DFT results

CHOH on PF3-precovered Rh(111) (3.0 PF3/nm²), 1.01 nm² cell
functional: RPBE//rev-vdW-DF2
remark: the same calculation in rev-vdW-DF2 missed its lab check on clean surfaces; an adsorbed state may be short-lived
formation energy referenced to gas-phase CH4, H2O and H2: 1.96 eV
shift in adsorption energy vs. the clean surface (positive if weaker): 0.05 eV

COOH adsorbed on Ru(0001) precovered with 5.9 Cl per nm², 1.02 nm² cell
functional: r²SCAN+rVV10//rev-vdW-DF2
remark: the same calculation in rev-vdW-DF2 missed its lab check on clean surfaces
formation energy referenced to gas-phase H2O, CH4 and H2: 1.48 eV
shift in adsorption energy vs. the clean surface (positive if weaker): 0.38 eV

Cp adsorbed on Al/Cu-terminated θ-CuAl2(101)
functional: RPBE//rev-vdW-DF2
remark: the same calculation in rev-vdW-DF2 missed its lab check
E_form using CH4 gas and H2 gas as references: 6.59 eV

BHOC(CF3)(CHC(CF3)(O))(ads) on Ir(100)
functional: r²SCAN+rVV10//rev-vdW-DF2
remark: the same calculation in rev-vdW-DF2 missed its lab check
formation energy w.r.t. BH3(g), H2O(g), CH4(g), HF(g) and H2(g): 5.78 eV